r²SCAN run on La2 Mg1 O6 Zr1 (space group C2/m) (remark: doubtful) finished: electron effective mass = 2.25 m_0
r²SCAN run on AgAlO2 (space group P3m1) finished: D_calc = 6.481 g cm⁻³, average nearest-neighbor distance = 1.975 Å, lattice constant a = 2.865 Å, c-axis length = 6.015 Å, average distance from the O site to the atoms in its nearest-neighbour shell = 2.125 Å
BLYP run on Ga2 Pt1 Rh1 Ti2 (space group P-6m2), +2.4% biaxial strain in the (0001) plane, other dimensions held finished: computed bandgap energy = 0.00 eV
GW (G0W0 from r2SCAN) run on F1 Sc1 Se1 (space group C2/m), +2.25% biaxial strain in the (001) plane finished: computed bandgap energy = 3.41 eV
GGA-PBEsol run on Al1 Au1 Li1 Sc1 (space group F-43m) finished: V/N = 16.1 Å³/atom
GGA-PBEsol run on PdAuSn2 (space group P-3m1) finished: ρ × λ parallel to the c axis = 12.72 10⁻¹⁶ Ω m²
HSE run on Os1 P4 (space group C222_1) finished: computed min. direct gap = 1.799 eV [observed: Os1 P4 (h, triclinic, P-1): band gap 0.6 eV (powder, 450 to 500 K, thermal gap, twice the resistivity activation energy, resistivity vs temperature)]
HSE run on As2 Ga2 In1 P1 (space group P3m1) finished: computed bandgap energy = 0.84 eV
PET-OMat-S (machine-learned potential) run on Hf2IrRh (space group Fm-3m) finished: V/N = 17.5 Å³/atom
HSE run on Nb2 Pd3 (space group Immm), +1.5% uniaxial strain along [010] finished: N(E) within ~0.2 eV of EF = 0.575 states/eV per atom, total energy per atom referenced to zero strain = 1.683 meV atom⁻¹, σ (uniaxial, tension positive) = 2.367 GPa
GLLB-SC run on Nowotny–Juza LiZnAs, at 1.5 GPa finished: computed bandgap energy = 1.37 eV [observed: LiZnAs (F-43m) at ambient pressure: band gap 1.51 eV]
HSE run on Ba2 In2 Sr1 (space group P-3m1) (remark: without LO-TO splitting) finished: highest Γ-point phonon frequency = 115 cm^-1
GGA-PBEsol run on ordered Mg2Ta0.5Nb0.5N3 (space group Cm) finished: electron effective mass = 0.93 m_0
PBEsol on HSE06 bands + spin-orbit coupling run on ordered In0.5Al0.5P (space group P-4m2), +0.5% biaxial strain in the (110) plane (remark: doubtful) finished: μe at room temperature (⊥ strained plane) = 182.0 cm²/Vs [observed: In0.5Al0.5P (alloy, F-43m): electron mobility 400 cm²/(V s) (1e+17 carriers per cm³, 300 K, n-type, Se-doped)]
r²SCAN run on I6 Ni1 Sr2 (space group C2/m) finished: magnetic moment per atom = 0.22 Bohr magnetons per atom
LDA run on La1 Li1 Te2 (space group P3m1) finished: computed bandgap energy = 1.57 eV